Calculated properties

Task: estimate the MACE-MPA-0 (machine-learned potential) result for SrMnNiAs2 in I-4m2 (remark: doubtful: it relaxed to a cell whose proportions differ from the given one's by over 8%).
Answer: elastic stiffness constant C44 29.13 GPa, isotropic Poisson ratio (VRH) 0.309, longitudinal wave velocity of the polycrystalline aggregate 3.738 km s⁻¹, v_t (polycrystal) 1.965 km s⁻¹ and Debye characteristic temperature from elastic data 243.0 K

Q: What does rev-vdW-DF2 give for Sn2PtSe6 in P-3m1?
A: The elastic stiffness constant C44 is 12.04 GPa and the isotropic Poisson ratio (VRH) is 0.284.